DFT results

scission of surface-bound CH3C into surface-bound CH3 and a carbon adatom on Pt(111); rev-vdW-DF2 (remark: not checked against measurements); reaction energy with each species adsorbed separately 0.89 eV
loss of one F atom from adsorbed CF2 to the Ru(0001) surface, leaving CF* and F*, at a carbon precoverage of 3.9 atoms per nm², 1.02 nm² cell; RPBE//rev-vdW-DF2 (remark: not checked against measurements; the search may have missed a lower arrangement of the layer); reaction energy with each species adsorbed separately -0.55 eV
the reaction IrH(CO)3* → IrH(CO)2* + CO* on Ir(111); rev-vdW-DF2 (remark: this method puts whole depositions too far uphill); reaction energy with each species adsorbed separately -0.48 eV
AlH(CH3)2Cl + NiCl → Al(CH3)2Cl + NiHCl reaction with all species adsorbed on Al/Ni-terminated NiAl(110); rev-vdW-DF2 (remark: this method puts whole depositions too far uphill); reaction energy with each species adsorbed separately -0.82 eV
BOH* → OH* + B* on W(110); rev-vdW-DF2 (remark: not checked against measurements); reaction energy with each species adsorbed separately 0.09 eV
surface decomposition of CH3CHCH* to CH2CHCH* + H* on the Si termination of TaSi2(10-12); r2SCAN+rVV10//rev-vdW-DF2 (remark: not checked against measurements); reaction energy with each species adsorbed separately -0.20 eV
CH3N(CH2)NH2* → CH3N(CH)NH2* + H* on Rh(111); rev-vdW-DF2 (remark: not checked against measurements); reaction energy with each species adsorbed separately -0.06 eV
CHOH* dissociation to CH* + OH* on NiSi2(111)-Si; rev-vdW-DF2 (remark: not checked against measurements); reaction energy with each species adsorbed separately -1.20 eV
β-Si3N4(0001) with 6.0 OH/nm² and 6.0 NH/nm², reaction N-H* + HfCl4 → N-HfCl3* + HCl, 1.50 nm² cell; r2SCAN+rVV10 (remark: not checked against measurements; other bonds change too; the slab has a lower form); final-state energy with products adsorbed, relative to reactants at infinite separation 0.14 eV; ΔE_r for non-interacting reactants going to non-interacting products 0.58 eV; ΔE_des (gaseous product) 0.44 eV
reaction N2* → 2 N* on Co/Si-terminated CoSi(100) precovered with 15.4 Si per nm², 1.17 nm² cell; optB88-vdW//rev-vdW-DF2 (remark: not checked against measurements; the surface itself rearranges); reaction energy with each species adsorbed separately -2.70 eV
reaction CuCl* → Cu* + Cl* on Al-terminated θ-CuAl2(001) precovered with 3.4 CH3CH(CH2)CH3 per nm², 1.46 nm² cell; rev-vdW-DF2 (remark: this method puts whole depositions too far uphill; the surface itself rearranges); reaction energy with each species adsorbed separately -0.64 eV
Si(111), with one H on each top Si atom, etch step (*Si)SiH3 + H(g) → *Si• + SiH4(g) (H• breaking the last Si-Si back bond), 1.15 nm² cell; HSE06-D3(BJ)//r2SCAN+rVV10 with a CCSD(T) cluster correction (remark: not checked against measurements); ΣE(isolated products) − ΣE(isolated reactants) -0.94 eV; energy change on forming the adsorbed products from the separated reactants -1.15 eV; E_des of the gaseous product 0.21 eV
the reaction Ta(HN(CH3)2)(N(CH3)2)2(NH2)* → Ta(N(CH3)2)2(NH2)* + HN(CH3)2* on N-terminated ε-TaN(10-11); optB88-vdW//rev-vdW-DF2 (remark: this method puts whole depositions too far uphill); reaction energy with each species adsorbed separately -1.06 eV
the reaction SiBr3CH3* → SiBr2CH3* + Br* on Si-terminated C49-TiSi2(021) (axes a < c < b); rev-vdW-DF2 (remark: not checked against measurements); reaction energy with each species adsorbed separately -1.26 eV
hydroxylated (101) surface of α-cristobalite SiO2, 4.9 OH nm⁻², all single silanols, reaction O-Ru(EtCp)* + H2O + H2O → O-Ru(OH)* + EtCpH + H2O (co-reactant's ligand exchange; following O-H* + Ru(EtCp)(dmpd) → O-Ru(EtCp)* + Hdmpd; the grafted Ru is bonded to one O and one OH of the surface; dmpd = 2,4-dimethylpentadienyl), 1.63 nm² cell; RPBE//r2SCAN+rVV10 (remark: not checked against measurements; other bonds change too); energy change on going from the separated reactants to the separated products 2.01 eV
SiH2SiH2* -> 2 SiH2* on Si-terminated tetragonal MoSi2(112); rev-vdW-DF2 (remark: not checked against measurements); reaction energy with each species adsorbed separately -0.17 eV
elementary step cyclo[C(CH3)(SiCl3)CHCHCHCH]* → C5H4Me* + SiCl3* on the silicon-terminated PtSi(011) surface (cell with b < a < c); optB88-vdW//rev-vdW-DF2 (remark: not checked against measurements); reaction energy with each species adsorbed separately -0.60 eV
Hf(NH2)Cl3* dissociation to Hf(NH2)Cl2* + Cl* on the HfN(100) surface exposing both Hf and N; r2SCAN+rVV10//rev-vdW-DF2 (remark: this method puts whole depositions too far uphill; the program warned about an electronic state); reaction energy with each species adsorbed separately 0.71 eV
amorphous HfO2 surface bearing 6.7 OH groups per nm², reaction [C6H13S]* + HfCp(NMe2)3 → NMe2* + [C6H13S]Hf(C5H5)(NMe2)2 (HfCp(NMe2)3 = (cyclopentadienyl)tris(dimethylamido)hafnium) at a full inhibitor layer of hexanethiol (bound by HexSH + OH* → C6H13S* + H2O; 4.2 per nm²), 1.19 nm² cell; ωB97M-V//r2SCAN+rVV10 (remark: not checked against measurements; in the adsorbed product the ligand only bridges to the surface; one patch of a glass that a learned potential made; other bonds change too); final-state energy with products adsorbed, relative to reactants at infinite separation 1.61 eV
amorphous Al2O3 surface bearing 7.2 OH groups per nm², reaction [C2H3O2]* + MoF6 → F* + [C2H3O2]MoF5* at a full inhibitor layer of acetic acid (bound by AcOH + OH* → C2H3O2* + H2O; 5.4 per nm²), less one molecule per cell,, 1.11 nm² cell; optB88-vdW//r2SCAN+rVV10 (remark: not checked against measurements; one patch of a glass that a learned potential made; the reference layer relaxed to a lower form; the slab has a lower form); final-state energy with products adsorbed, relative to reactants at infinite separation -0.08 eV
NCHO* → NCO* + H* on Cu(111); rev-vdW-DF2 (remark: not checked against measurements); reaction energy with each species adsorbed separately -0.45 eV
clean (110) facet of Mo, reaction Hf(OtBu)4 → C16H35HfO4* + H* (by C-H scission; Hf(OtBu)4 = tetrakis(tert-butoxo)hafnium), 1.54 nm² cell; r2SCAN+rVV10 (remark: not checked against measurements); final-state energy with products adsorbed, relative to reactants at infinite separation -3.57 eV
the reaction RhF6* + Si* → RhF5* + SiF* on Si-terminated MnP-type RhSi(011) (axes b < a < c); r2SCAN+rVV10//rev-vdW-DF2 (remark: this method puts whole depositions too far uphill); reaction energy with each species adsorbed separately -2.67 eV
CH3NH* dissociation to CH2NH* + H* on the Al3Sc(111) surface exposing both Al and Sc; r2SCAN+rVV10//rev-vdW-DF2 (remark: not checked against measurements); reaction energy with each species adsorbed separately -0.20 eV
surface reaction WO2Cl2(ads) + SiCl3(ads) → WO2Cl(ads) + SiCl4(ads) on Si-terminated tetragonal WSi2(112); optB88-vdW//rev-vdW-DF2 (remark: this method puts whole depositions too far uphill); reaction energy with each species adsorbed separately 0.75 eV
hydrogen-terminated 4H-SiC(11-20) surface, reaction H* + H* → H2(g) (recombinative desorption) at two bonded surface atoms (Si-H and C-H), 1.07 nm² cell; RPBE//r2SCAN+rVV10 (remark: not checked against measurements); reaction energy to the separated products 2.62 eV; surface reaction energy excluding product desorption 2.66 eV; desorption energy of the volatile product -0.04 eV
the reaction CH3CN* + O* → CH2CN* + OH* on Ni(111); rev-vdW-DF2 (remark: not checked against measurements); reaction energy with each species adsorbed separately 0.58 eV
Hf2Si2O5N2 with an amorphous structure, reaction Hf-N + H2O → Hf-OH + H-N of one molecule with one Hf-N bond, at one 2.08 Å bond picked for a low transition state and for a low product, with the attacked Hf bonded to 3 N and 2 O, and the leaving N to 1 Si and 2 Hf at angles of 97° and 117° to the bond; r2SCAN on r2SCAN+rVV10 geometries (remark: the same calculation in r2SCAN+rVV10 missed its lab check on reaction energies; a learned potential made the glass; other bonds change too; the search is unsure in glasses with a metal; the attacked bond doesn't fully break); E(product) − E(empty glass) − E(free molecule) -1.51 eV
SiOCN (amorphous, 11 at% H, model formula Si40O40N18C10H14), reaction Si-O + HF → Si-F + H-O of one molecule with one Si-O bond, at one 1.62 Å bond picked as typical, with the attacked Si bonded to 3 O and 1 N, and the leaving O to 2 Si at an angle of 120° to the bond; rev-vdW-DF2 on r2SCAN+rVV10 geometries (remark: the same calculation in r2SCAN+rVV10 missed its lab check on reaction energies; the glass is a bond-switching model; the attacked bond doesn't fully break); E(product) − E(empty glass) − E(free molecule) 0.63 eV
the reaction Co(tmeda)Cl* → Co(tmeda)* + Cl* on Al/Co-terminated CoAl(110), tmeda: tetramethylethylenediamine; RPBE//rev-vdW-DF2 (remark: this method puts whole depositions too far uphill; may include the slab's own magnetism); reaction energy with each species adsorbed separately -0.79 eV
surface decomposition of SiCl2CH3* to SiClCH3* + Cl* on the Si termination of NbSi2(10-12); rev-vdW-DF2 (remark: not checked against measurements); reaction energy with each species adsorbed separately -0.39 eV
the reaction SiHF2* → SiHF* + F* on Si-terminated IrSi(011) (axes b < a < c); RPBE//rev-vdW-DF2 (remark: not checked against measurements); reaction energy with each species adsorbed separately -0.24 eV